Calculated properties

- Al2BP3 (P3m1), +3% uniaxial strain along [0001]: rSCAN ΔE vs. the undeformed cell 10.69 meV/atom, stress along the uniaxial loading direction (positive for tension) 6.526 GPa
- In3Al3P2Sb4 (P3m1), at 6 GPa: GGA-PBEsol (remark: without LO-TO splitting) maximum zone-center phonon frequency (no LO-TO splitting) 454 1/cm
- PbSn5SiO8 (Imm2): GGA-PBEsol conduction-band effective mass 0.46 m₀
- ZrLiNaSe3 (C2/m): LDA conduction-band effective mass 0.59 m₀
- Zn3CdS4 (P-4m2): PET-OMAD-S (machine-learned potential) volume 20.5 A^3/atom
- Zr2Nb3Sc (P-62m): GGA-PBEsol (remark: without LO-TO splitting) maximum zone-center phonon frequency (no LO-TO splitting) 242 1/cm
- CdAgAsS4 (I-4): r²SCAN density ρ 4.342 g/cm³, average nearest-neighbour interatomic distance 2.299 Å, a 5.562 Å, lattice parameter c 10.47 Å, Cd-site bond length averaged over the 4 nearest neighbours 2.553 Å
- ZnY3Mg2 (P-3m1): r²SCAN volume 25.9 A^3/atom
- Al4Sb3As (R-3m), at 6 GPa: GGA-PBEsol volume 20.2 A^3/atom
- VHfC (Pmn21): GGA-PBEsol B_0 193 GPa
- Al3InNSb3 (R3m): HSE lowest Γ-point phonon frequency excluding acoustic modes (imaginary reported as negative) 52.73 1/cm
- Zn3CdSe4 (P-43m): r²SCAN volume 24.2 A^3/atom
- CSi5 (P2/m): GGA-PBEsol volume 16.3 A^3/atom
- Al3NP2 (P3m1), -3% biaxial strain in the (0001) plane: EV93 theoretical electronic band gap 0.20 eV
- Au2Pd3Hf (Cmmm): SevenNet-l3i5 (machine-learned potential) volume 17.0 A^3/atom
- MgY2Co2 (Immm), at 1.5 GPa: r²SCAN volume 19.2 A^3/atom
- AlYScN3 (P-3m1): LDA ΔH_f -1.85 eV atom⁻¹
- Hf3Se2 (I4/mmm): r²SCAN+D3(BJ) D(E) averaged from about 0.2 eV below to about 0.2 eV above E_F 0.290 states/eV per atom
- Pt2S2SeTe (Pm): r²SCAN+D3(BJ) volume 20.3 A^3/atom
- Zr2HfN2 (Immm): GGA-PBEsol B_0 202 GPa
- AuPtAg2Ba (I4mm): rMS-RPBEl ΔH_f -0.32 eV atom⁻¹
- LaBa2SbO6 (Fm-3m): r²SCAN lowest Γ-point phonon frequency excluding acoustic modes (imaginary reported as negative) -110.5 1/cm
- WVCN (R-3m): GGA-PBEsol lowest Γ-point phonon frequency excluding acoustic modes (imaginary reported as negative) 55.26 1/cm
- AgCdBaGe2 (I-4m2): r²SCAN ρλ product along [001] 21.17 10⁻¹⁶ Ω m²
- SnSc2ZnN4 (I-4): mBJ conduction-band effective mass 0.68 m₀
- Pd2TiZrSi2 (P-4m2): PET-OMat-S (machine-learned potential) volume 17.9 A^3/atom
- B4PAs2Sb (Pmm2): r²SCAN volume 14.2 A^3/atom
- InPd2Gd (Fm-3m), +2% biaxial strain in the (001) plane: WC D(E) averaged from about 0.2 eV below to about 0.2 eV above E_F 0.594 states/eV per atom, Fermi-surface average of v_F 5.876 10⁵ m/s, spin polarization near the Fermi level -2.22 %, largest atomic spin magnetic moment 6.987 μ_B
- Pd3ZrB (Pm-3m): LDA D(E) averaged from about 0.2 eV below to about 0.2 eV above E_F 0.933 states/eV per atom, elastic stiffness coefficient c11 320.4 GPa, elastic stiffness coefficient c12 146.0 GPa, elastic stiffness coefficient c44 -15.49 GPa
- Pb2Sn2Se2STe (Cm), +3% biaxial strain in the (001) plane: r²SCAN (remark: doubtful: the cells may differ in a second way, such as a distortion that only some of them made, so their differences needn't come from the stated change) lowest Γ-point phonon frequency excluding acoustic modes (imaginary reported as negative) -41.48 1/cm
- PbMn3 (Pm-3m): r²SCAN (remark: not the ground state) density ρ 8.472 g/cm³, average nearest-neighbour interatomic distance 2.954 Å, a 4.178 Å, Pb-site bond length averaged over the 12 nearest neighbours 2.954 Å
- SnCdNa2S4 (I-4): r²SCAN volume 26.7 A^3/atom